PBEsol + non-self-consistent spin-orbit coupling on rescaled r²SCAN geometries run on Ir (Fm3̄m), freestanding 2.31-nm-thick (100)-oriented thin film, 12 ML, T = 300 K, I ∥ [001] (remark: not checked against measurements) finished: ballistic electrical conductance per unit width with a rigid -0.2 eV shift of the Fermi level = 44.8 G₀/nm, ballistic electrical conductance per unit width with a rigid -0.1 eV shift of the Fermi level = 44.7 G₀/nm, ballistic electrical conductance per unit width with a rigid +0.1 eV shift of the Fermi level = 46.5 G₀/nm, ballistic electrical conductance per unit width with a rigid +0.2 eV shift of the Fermi level = 46.6 G₀/nm
r²SCAN+rVV10 run on t-HfO₂ (110) slab in vacuum (P42/nmc, 4 cation layers), orientation given for a 3.6 × 3.6 × 5.2 Å bulk cell, top and bottom each with 2 × (O exchanged for 2 F) per 26 Å² (remark: not checked against measurements; the film left that phase as it relaxed, and what it became depends on the search) finished: cation interlayer relaxation Δd_1,2 vs. bulk (counted from the surface inward, top and bottom averaged) = 11.9 %, cation interlayer relaxation Δd_2,3 vs. bulk (counted from the surface inward, top and bottom averaged) = -8.1 %
LDA run on parallel WS₂ bilayer whose stacking order changes from AbA BcB to AbA CaC as one layer slides over the other, strain: -1% biaxial, stacking order: bottom → top, anions: uppercase (remark: not checked against measurements) finished: cell parameter a (kept at the isolated-layer value, including the applied strain) = 3.100 Å, change in electrostatic potential difference across the slab (vacuum above minus vacuum below) = 150.2 mV, magnitude of ΔP_2D/2 on switching (out-of-plane dipole per unit area) = 0.665 pC/m, sliding barrier ΔE = 16.85 meV per unit cell, sliding energy barrier per unit area = 2.025 meV/Å², ideal interlayer shear strength = 581 MPa
r²SCAN on HSE06 geometries run on 4H-SiC (P63mc), C on Si's site next to a vacancy of Si, 4H polytype, charge -2, spin 1, on the hexagonal site of Si and the quasi-cubic site of Si, about C1 symmetry, nucleus: Si with 4 C at 1.87 to 1.91 Å, 1.89 Å from the atom with the most spin, mean of 2 alike (remark: the isotropic part lacks core polarization) finished: isotropic hyperfine constant a(²⁹Si) = 18.3 MHz, anisotropic HF interaction constant b for ²⁹Si (defined by A∥ = a + 2b) = 0.46 MHz
ωB97M-V without VV10//ωB97X-D3(BJ) run on gaseous GeCl3(OCH2CF3), name: trichloro(2,2,2-trifluoroethoxy)germane finished: dipole moment μ = 1.66 D
HSE06 on r²SCAN geometries run on SnO₂ (P4₂/mnm), [001](110) slip, slip between atomic layers separated by 0.75 Å (remark: not checked against measurements) finished: unstable stacking-fault energy, relaxed only along the normal = 2202 mJ/m²
HSE06 run on Ga vacancy near the interface of Al2O3 on GaN(0001), 6.1 Å into the GaN from interface 1 (Ga-face (0001) GaN against Al₂O₃), site bonded to 4 N (remark: one site in one model) finished: net spin moment of the cell at charge 0 = 3 μB, shortest N-N distance across the vacancy in charge state 0 = 3.37 Å, maximum Hirshfeld spin moment on a single atom (N), charge state 0 = 0.63 μB
r²SCAN-D4//ωB97X-D3(BJ) run on gaseous S2Cl2, name: disulfur dichloride (remark: this method's mean absolute error is over its lab check's limit) finished: vertical IE = 9.68 eV, adiabatic EA = 2.29 eV
r²SCAN with semicore states run on a-InGaZnO (In:Ga:Zn = 1:2:1), Zn atom (bonded to 5 O at 1.94 to 2.44 Å), sample 1, generated by quenching, no defect introduced (remark: such values missed their lab check; a learned potential made the glass) finished: ⁶⁷Zn NMR quadrupolar coupling parameter C_Q = 19.9 MHz
ωB97M-V/SMD//B3LYP-D4 run on the aqueous cleavage of the Si-Ge bond of SiH2(OH)-Ge(GeH3)3 (a cluster model of SiGe) by HF, 3 further explicit waters, etchant at 1 mol/L, associative path (remark: this method missed its lab check; ωB97M-V's barriers for Ge and SiGe are far above those from measured etch rates) finished: gas-phase electronic contribution to ΔG‡ at 25 °C = 5.5 kJ/mol, continuum solvation contribution to the Gibbs energy of activation at 25 °C = -17.0 kJ/mol, zero-point energy contribution to the Gibbs free energy of activation at 25 °C = 6.8 kJ/mol, thermal enthalpy contribution to ΔG‡ at 25 °C = -3.8 kJ/mol, ΔG‡ − ΔH‡ at 25 °C (entropic term, −TΔS‡) = 63.1 kJ/mol
B2GP-PLYP-D3(BJ)//ωB97X-D3(BJ) run on gas-phase dissociative ionization e⁻ + Rh(EtCp)(CO)2 → Rh(EtCp)(CO)⁺ + CO + 2 e⁻ (remark: not checked against measurements) finished: thermochemical threshold at 0 K = 9.18 eV
r²SCAN+rVV10//rev-vdW-DF2 run on IrF₄/IrSi(011), Si-terminated, axes b < a < c (remark: the same calculation in rev-vdW-DF2 missed its lab check; some starts fell apart, so it may be short-lived) finished: energy of adsorption (negative = exothermic) = -4.97 eV, formation energy E_f with respect to solid iridium and gaseous HF and H₂ = -0.34 eV
r²SCAN run on interstitial N at the (211) twin boundary in θ-CuAl2, solute concentration per unit boundary area: 1.36 nm⁻² (remark: not checked against measurements; may include another fault beside the boundary) finished: most-stable-site segregation energy, bulk CuAl₂ same-site reference, negative when bound = -0.22 eV
r²SCAN run on H_i in low-density a-InGaZnO₄ (ρ = 4.75 g/cm³), avg. over sites (remark: a learned potential made the glass; not checked against measurements; some of its traps are shallow in r2SCAN, and may ionise in a larger cell) finished: total energy of the O–H configuration with two electrons trapped nearby minus that of the hydride, both at charge -1 = -0.49 eV
PBEsol on r²SCAN+rVV10 geometries run on substrate-free ZrO₂ film with a thickness of 6 cation layers, cut parallel to the (001) plane of the polar Pca21 crystal, polar c axis, NH₂⁻ groups added to the positive face and H⁺ ions to the negative face, 1 of each per 27 Å² surface cell (remark: not checked against measurements; rough, as the bare film leaves this phase) finished: reaction energy relative to the bare film per pair of charges added to the surfaces, with uptake of NH₃ (negative if favorable) = -0.825 eV
HSE06 on r²SCAN geometries run on non-crystalline In-Ga oxide of metal composition In:Ga = 1:1, Ga atom (bonded to 4 O at 1.84 to 1.89 Å), sample 3, generated by quenching, no defect introduced (remark: such values missed their lab check; a learned potential made the glass) finished: ⁷¹Ga C_Q = 13.7 MHz